Calculated properties

tetragonal Ga1 Li1 Zr1 (space group P4/nmm, tetragonal) | the relaxation of a second structure type (r2SCAN) | calculated change of the functional's gap to the half-Heusler form: 0.00 eV | change of volume to the half-Heusler form: 11.2 %
tetragonal Pd1 Rh1 Sb1 (space group P4/nmm, tetragonal) | the relaxation of a second structure type (r2SCAN) | calculated change of the functional's gap to the half-Heusler form: 0.00 eV | change of volume to the half-Heusler form: 6.0 %